1. RbGaF3 (P1), neutral Cu interstitial, 30-atom cell: HLE16 (remark: doubtful) calculated width of the largest electronic gap close to EF 1.860 eV
2. vacancy-ordered double perovskite Cs₂TeCl₆, neutral Cl monovacancy, 36-atom cell: r2SCAN meta-GGA M_tot per cell 0.998 μ_B, max. atomic spin moment ms 0.374 μ_B
3. Cd2SnGeP4 (I-4), (100) surface, 11.6 Å film: HSE06 hybrid DFT VBM depth below vacuum 5.3 eV
4. Nb₃W₃Mo (Cm, monoclinic), Bi dopant on a W site (site 1 of 3), 1 in 12: r2SCAN meta-GGA unit-cell parameter a 4.568 angstrom, unit-cell edge length b 3.235 angstrom, unit-cell edge length c 16.16 angstrom, average nearest-neighbor distance at the 14-coordinate dopant site 3.006 angstrom, change in average atomic volume 1.611 %
5. ordered Hf₀.₅Zr₁.₅TaN₃ (Cm, monoclinic), neutral Zr antisite on the Ta site (site 2 of 2), 36-atom cell, from the pure elements: HSE06 hybrid DFT (remark: doubtful: it includes the strain energy of another functional's geometry) E_form -1.3 eV
6. Ba2PdPH (P21/m), (100) surface, 13.0 Å film: DFT (PBEsol) EA 1.4 eV
7. WPd₂Ag (P4/mmm, tetragonal): r2SCAN+SOC DOS within ~0.4 eV of EF 0.517 states/eV per atom
8. Pt₇Ag₄ (001) surface (C2/m, monoclinic), 13.4 Å film: r2SCAN meta-GGA nearest-neighbor distance averaged over all atoms 2.704 angstrom, slab thickness d between the centres of the outermost atoms 12.74 angstrom, shortest interatomic distance 2.652 angstrom
9. artroeite (H₂PbAlO₂F₃), N dopant on an O site (3-fold site), 1 in 8: DFT (PBEsol) M_tot per cell 1 μ_B
10. LaVO₄ (001) surface (I4₁/a, tetragonal), 5.9 Å film: r2SCAN+SOC VBM depth below vacuum 7.1 eV
11. Zr5P2Se4 (C2/m), Sc substituting for Zr (site 1 of 3), 1 in 15: rVV10 DOS within ~0.4 eV of EF 0.428 states/eV per atom
12. Fe₂GeO₅ (001) surface (Cmcm, orthorhombic), 14.2 Å film: r2SCAN+rVV10 VBM depth below vacuum 6.5 eV
13. CuGaSn₂O₆ (R3, rhombohedral), Pb dopant on a Ga site, 1 in 4: r2SCAN meta-GGA DOS within ~0.4 eV of EF 0.592 states/eV per atom
14. U₄ReOsAl₆ (P-3m1, trigonal): DFT (PBEsol) volume 18 Å³ per atom
15. CaCd3Zn2N2As2 (Pm): r2SCAN meta-GGA average bond length from Ca to its 2 closest atoms 2.398 angstrom, average bond length from Cd to its 2 closest atoms 2.433 angstrom
16. ordered InAs₀.₈Sb₀.₂ (I-4, tetragonal): HSE12 calculated E_gap 0.5 eV